{"compound": "hydroxylated monoclinic HfO2(-111) surface (2.3 terminal OH/nm², 2.3 bridging OH/nm²)", "system": "C atom (in C4H11HfN2; bonded to 2 H, N and Hf) of the adsorbed product of the step O-Hf(NMe2)3* → O-Hf(NMe2)(NMeCH2)* + HNMe2 (earlier: Hf(NMe2)4 binds at O-H and loses NMe2 as HNMe2), surface concentration Γ = 0.76 nm⁻²", "method": "r2SCAN ΔSCF on r2SCAN+rVV10 geometries", "remark": "its lab check passed, but had no case like this; the product may have lower forms", "C 1s core-level binding energy (CLBE, from the surface's pre-adsorption vacuum level, aligned to one measured peak) [eV]": 288.59}
{"compound": "hydroxylated α-cristobalite SiO2(101) (single silanols, 4.9 OH/nm²)", "system": "C atom (in C8H21HfN2; bonded to 2 H, N and C; C-N 1.45 Å, C-C 1.53 Å) of the adsorbed product of the step O-Hf(NEt2)3* → O-HfH(NEt2)2* + EtN=CHMe (earlier: Hf(NEt2)4 binds at O-H and loses NEt2 as HNEt2), surface concentration Γ = 0.61 nm⁻²", "method": "HSE06 ΔSCF on r2SCAN+rVV10 geometries", "remark": "its lab check passed, but had no case like this; the product may have lower forms", "C 1s core-level binding energy (CLBE, from the surface's pre-adsorption vacuum level, aligned to one measured peak) [eV]": 291.24}
{"compound": "Mo(110), with half a layer of O in threefold hollows (2×1)", "system": "C atom (bonded to 3 C and Ru; one of 2 alike) of intact adsorbed tricarbonyl(2,3-dimethylbutadiene)ruthenium, coverage 0.89 per nm²", "method": "PBEsol ΔSCF on r2SCAN+rVV10 geometries", "remark": "its lab check passed, but had no case like this; at best metastable, as a reacted form is lower", "C 1s core-level binding energy relative to E_F (calibrated against one experimental peak) [eV]": 284.81}
{"compound": "(2×2)-O_hcp/Ru(0001) at θ_O = 0.25", "system": "C atom (bonded to 3 H and C; one of 2 alike) of intact adsorbed iPrOH, surface concentration Γ = 0.99 nm⁻²", "method": "PBEsol ΔSCF on r2SCAN+rVV10 geometries", "remark": "the hole is probably overscreened in this small cell", "C 1s core-level binding energy relative to E_F (calibrated against one experimental peak) [eV]": 285.06}
{"compound": "hydroxylated α-Al2O3(0001) surface with 15.3 bridging OH groups per nm²", "system": "C atom (in C2H5Al; bonded to 3 H and C) of the adsorbed product of the step O-H* + O-AlEt2* → (O)2AlEt* + C2H6 (earlier: AlEt3 monomer binds at O-H and loses Et as C2H6), surface concentration Γ = 0.73 nm⁻²", "method": "r2SCAN ΔSCF on r2SCAN+rVV10 geometries", "remark": "its lab check passed, but had no case like this; the product may have lower forms", "C 1s core-level binding energy (CLBE, from the surface's pre-adsorption vacuum level, aligned to one measured peak) [eV]": 289.27}
{"compound": "clean (100) surface of silicon with p(2×2) ordering of buckled dimers", "system": "C atom (bonded to 3 H and C; one of 2 alike) of intact adsorbed acetylacetone (enol), surface concentration Γ = 0.85 nm⁻²", "method": "r2SCAN ΔSCF on r2SCAN+rVV10 geometries", "remark": "at best metastable, as a reacted form is lower", "C 1s core-level binding energy (CLBE, from the surface's pre-adsorption vacuum level, aligned to one measured peak) [eV]": 289.71}